Calculated properties

Crystal	Space group	Theory	Result
Al2 Fe1 Ir1	Fm-3m	r2SCAN	ΔEf -0.64 eV/atom
V1 Zn1 (001) surface	Cmme	r2SCAN	γ_surf 0.83 J m-2